formula, space group, case, method, remark, result, measured
Cu1 S2 Y1, #156, -, r²SCAN, -, lowest Γ-point phonon frequency excluding acoustic modes (imaginary reported as negative) 84.44 cm^-1, -
PNO2F6, Cmmm, at 2 GPa, rVV10, -, computed band gap Eg 3.08 eV, -
Cs2 F6 K3 Li1, #5, -, LDA, -, computed band gap Eg 5.46 eV, -
OsGaOCl4, C2/m, -, r²SCAN+rVV10, -, formation energy per atom -0.87 eV/atom, -
Pb3MgSe2Te2, R3m, +1% biaxial strain in the (10-10) plane, LDA, -, strain energy Es 1.404 meV atom⁻¹; average in-plane stress (σxx + σyy)/2 (tensile > 0) 0.812 GPa, -
VZr3Ti2N6, P-3m1, -, PET-OMat-S (machine-learned potential), -, V/N 10.8 Å^3/atom, -
magnesium indium telluride (MgIn2Te4), #111, -, LDA, -, hole effective mass (harmonic mean over directions) 0.286 m₀, -
GaAlBiSb, Cc, +1.5% shear strain between [001] and [010], GGA-PBEsol, without LO-TO splitting, ω_max(Γ) 303 cm^-1, -
Co2 Fe1 Ga1, #225, -, r²SCAN, -, cell parameter a 5.671 Å; crystal density 8.865 g/cm^3; avg. NN distance rNN 2.456 Å, a = 5.737 Å (298 K)
Cu1 Ga1 Ti1 Zn1, #47, on the lattice of TiAuZnGa, HSE12s, -, computed band gap Eg 0.00 eV, -
C3 Si2 Ti1, #186, +1% uniaxial strain along [0001], r²SCAN, -, cell parameter a 3.140 Å; unit-cell parameter c 15.91 Å; crystal density 3.425 g/cm^3; avg. NN distance rNN 1.918 Å; shortest C–X distance (X in the first shell) 1.895 Å; longest C–neighbour distance in the first coordination sphere 2.104 Å, -
Ni2Cu2Al, I4/mmm, -, PET-OMat-S (machine-learned potential), -, bulk elastic modulus 158 GPa, -
Au1 Zn2 Zr1, #216, -, r²SCAN, -, V/N 16.9 Å^3/atom, -
As2 Cu1 Ga3 Te2, #115, "+1% biaxial strain in the (110) plane, other dimensions held", evGW0@r²SCAN, -, computed smallest direct gap 0.578 eV, -
Au1 In5 Y1, #123, -, GGA-PBEsol, -, elastic tensor component C33 84.21 GPa; elastic tensor component C44 13.01 GPa; ν_VRH 0.386; isotropic aggregate VP 3.217 km s⁻¹; shear sound speed (polycrystalline) 1.387 km s⁻¹; elastic-constant Debye temperature TD 162.2 K, -
Cs1 Nb1 Rb2 Se3 Te1, #8, -, r²SCAN+D3(BJ), -, total (electronic + ionic) dielectric constant 7.2, -
LiTiIrSn, F-43m, -, PET-OMAD-S (machine-learned potential), -, G_Hill 56.72 GPa; Hill-averaged Young's modulus 150.7 GPa; elastic tensor component C11 188.6 GPa; elastic tensor component C12 124.8 GPa; elastic tensor component C44 83.41 GPa; ν_VRH 0.328, -
ZnIr2Sn2, P-3m1, -, MS0, -, V/N 17.7 Å^3/atom, -
MgCuZn2, P4/mmm, -, SCAN, -, "near-Fermi-level density of states (DOS, window half-width ≈ 0.2 eV) 0.216 states/eV per atom; ⟨vF⟩ 12.16 10⁵ m/s", -
Co2 Mg1 P2, #139, -, r²SCAN, -, "near-Fermi-level density of states (DOS, window half-width ≈ 0.2 eV) 0.478 states/eV per atom", -
Al3 Li2 Ni1 Y3, #189, -, GGA-PBEsol, -, shear sound speed (polycrystalline) 2.861 km s⁻¹; elastic-constant Debye temperature TD 350.7 K, -
Ge1 Hf1 S1, #129, -, PET-OMat-S (machine-learned potential), -, maximum zone-centre vibrational frequency of the computational cell 307.4 cm^-1, -
Hf1 Ni6 Sn1, #123, -, TM, -, "near-Fermi-level density of states (DOS, window half-width ≈ 0.2 eV) 0.378 states/eV per atom", -
ScPt2Zn, I4/mmm, -1.5% uniaxial strain along [100], r²SCAN, -, unit-cell parameter c 7.459 Å; crystal density 13.34 g/cm^3; avg. NN distance rNN 2.746 Å; shortest Zn–X distance (X in the first shell) 2.742 Å; longest Zn–neighbour distance in the first coordination sphere 2.890 Å; mean transverse strain ε_trans 0.584 %, -